Calculated properties

crystal, symmetry, functional, result
In₂GeSe, I4̄2d, r2SCAN+rVV10, mean atomic volume 29.2 Å^3/atom
Ga₄RhSrGe₂, P4/mmm, r²SCAN, enthalpy of formation -0.46 eV per atom